Computed values

| crystal | space group | system | theory | remark | result | lab value |
|---|---|---|---|---|---|---|
| hexagonal ordered Hf₀.₅Zr₀.₅C(11-20) surface | P-6m2, hexagonal | 6.7-Å-thick slab | PW91 | doubtful: it includes the strain energy of another functional's geometry | surface energy γ 3.3 J/m^2 | - |
| rhombohedral LaAgF₄ | R-3m, rhombohedral | Fᵢ[0] center, pure-element reservoirs, 24-atom supercell | PBEsol | - | formation energy -1.8 eV | - |
| RbInTe2 | I4/mcm | (101) surface, 8.5 Å film | PET-OMAD-S (machine-learned potential) | - | surface energy γ 0.3 J/m^2 | - |
| La₂MnGa₆ | - | (111) slab, slab thickness of about 10 Å, surface indexed in the ordered cell | PBEsol | - | vacuum work function 3.9 eV | - |
| TaNb | Cmmm | (100) surface, 9.8 Å film | AM05 | - | DOS near EF (about ±0.2 eV) 0.883 states/eV per atom | - |
| hexagonal CaGa₂(10-10) surface | P6₃/mmc, hexagonal | 3.9-Å-thick slab | LDA | - | vacuum work function 3.5 eV | - |
| tetragonal ZrCuSiAs | P4/nmm, tetragonal | +2% biaxial strain in the (001) plane, indexed on the ordered cell | PBEsol | - | DOS near EF (about ±0.4 eV) 0.209 states/eV per atom | - |
| trigonal RuWN₂ | P3m1, trigonal | - | PBE | - | DOS near EF (about ±0.4 eV) 0.606 states/eV per atom | - |
| O3-NaScO₂ | - | V_Sc[0] center, 28-atom simulation cell | PBEsol | - | mean outward relaxation of the nearest neighbours around the defect 0.220 Å; maximum change in position of a host atom 0.224 Å | - |
| orthorhombic PtMoO₄ | Cmmm, orthorhombic | Mo_Pt[0] center, 24-atom simulation cell | PBEsol | - | mean outward relaxation of the nearest neighbours around the defect -0.069 Å; maximum change in position of a host atom 0.082 Å | - |
| rhombohedral TiCrC₂ | R-3m, rhombohedral | V_Ti[0] center, 28-atom simulation cell | r²SCAN+rVV10 | - | DOS near EF (about ±0.4 eV) 0.466 states/eV per atom | - |
| hexagonal ScCrC₂(11-20) surface | P6₃/mmc, hexagonal | 8.1-Å-thick slab | PBE | doubtful | vacuum work function 3.6 eV | - |
| Ge2SeS3 | Cm | - | PBE+D3(BJ) | - | ΔHf -0.3 eV per atom | - |
| tetragonal Ge₂SiN₄ | I-42d, tetragonal | Liᵢ[0] center, pure-element reservoirs, 28-atom supercell | PBE | - | formation energy 2.7 eV | - |
| MgCdZnTe3 | P63mc | - | MACE-MPA-0+D3(BJ) (machine-learned potential) | - | ΔHf -0.5 eV per atom | - |
| Ru | Fm-3m | Au substituting for Ru, 1 in 27 | r²SCAN | - | substitutional energy 0.6 eV | - |
| rock-salt VC(001) surface | Fm-3m, cubic | 8.3-Å-thick slab | PBE | - | surface energy γ 1.2 J/m^2 | VC (Fm-3m): mean surface energy 1.35 J/m² |
| orthorhombic YSc₃In₂N₆ | Pmm2, orthorhombic | V_N[0] center (site 5 of 6), pure-element reservoirs, 24-atom supercell | PBE | - | formation energy 2.1 eV | - |
| fluorite-type CoSi₂(111) surface | - | 12.3-Å-thick slab | LDA | - | DOS near EF (about ±0.2 eV) 0.518 states/eV per atom | - |
| monoclinic ordered Cd₀.₇₅Zn₀.₂₅Se₀.₅Te₀.₅(010) surface | Cm, monoclinic | 4.4-Å-thick slab | HSE06@PBE | - | conduction band minimum below the vacuum level 3.4 eV | - |
| Hg2ZnSTe2 | Imm2 | neutral Te-on-S antisite, 30-atom cell, from the pure elements | LDA | - | formation energy 0.4 eV | - |
| rhombohedral MoSeTe | R3m, rhombohedral | - | r²SCAN+D3(BJ) | - | average volume per atom 23 Å³ per atom | - |
| rhombohedral GeSb₂Te₄ | R3m, rhombohedral | - | r²SCAN+rVV10 | - | lattice parameter along the a axis 4.247 Å; c lattice constant 42.01 Å; mass per unit volume 6.273 g/cc; average nearest-neighbor distance ⟨dNN⟩ 2.970 Å; mean interlayer d-spacing 14.00 Å | GeSb2Te4 (stable, layered, R-3m): density 6.467 g/cm³ (calculated from lattice parameters) |
| L12 MnNi3 | Pm-3m | (111) surface, 8.1 Å film | PBE | doubtful: it includes the strain energy of another functional's geometry | surface energy γ 2.0 J/m^2 | - |
| hexagonal SiO₂ | P6₃22, hexagonal | Oᵢ[0] center, 36-atom simulation cell | r²SCAN+D3(BJ) | - | computed largest energy gap near the Fermi level 3.590 eV; computed HOMO-LUMO gap 0.000 eV | undoped SiO2 (phase not stated): band gap 9.0 eV (300 K) |
| CoSn2 | I4/mcm | (101) surface, 10.2 Å film | PBEsol | - | computed Eg 0.0 eV | - |
| tetragonal LiNiO₂(001) surface | I4₁/amd, tetragonal | 4.2-Å-thick slab | MACE-MPA-0 (machine-learned potential) | - | surface energy γ 1.2 J/m^2 | - |
| monoclinic NbWSe₃Te | Pm, monoclinic | - | r²SCAN+rVV10 | - | DOS near EF (about ±0.4 eV) 0.399 states/eV per atom | - |
| trigonal GaAlNP(11-20) surface | P3m1, trigonal | 7.0-Å-thick slab | PBE+D4 | - | conduction band minimum below the vacuum level 4.3 eV | - |
| tetragonal NiZnAl₄ | I422, tetragonal | Fe_Ni center, 1 in every 4 substituted | PBEsol | - | DOS near EF (about ±0.4 eV) 0.403 states/eV per atom | - |
| orthorhombic Co₃Pd(100) surface | Imm2, orthorhombic | 6.4-Å-thick slab | PBE | - | vacuum work function 4.2 eV | - |
| orthorhombic ordered WGe₀.₅Si₁.₅(010) surface | Amm2, orthorhombic | 9.2-Å-thick slab | PBE | - | average nearest-neighbor distance ⟨dNN⟩ 2.542 Å; slab thickness between the outermost nuclei 7.508 Å; minimum atomic pair distance r_min 2.495 Å | - |